Computed values

Calculations on 1,3-dimethylimidazol-2-ylidene adsorbed on amorphous SiO2 with 2.1 OSiMe3 and 2.1 OH per nm² (molecularly adsorbed at 0.69 per nm²) with rev-vdW-DF2//r2SCAN+rVV10 (remark: not checked against measurements; distant slab atoms move, so it may depend on the cell's size; one small patch, and a learned potential made the glass; the surface is metastable, as it has a lower form; at best metastable, as a reacted form is lower in r2SCAN+rVV10; a bond of the surface opens) yield an adsorption energy (negative if bound) of -0.74 eV.
Calculations on an In atom (bonded to 6 O at 2.10 to 2.51 Å) in low-density non-crystalline InGaZnO$_4$ (mass density 5.24 g/cm³) (pristine structure from quench run 2) with LAK on r2SCAN geometries (remark: such values missed their lab check, which had only other elements; a learned potential made the glass) yield a quadrupole coupling C_Q of ¹¹⁵In of 175 MHz.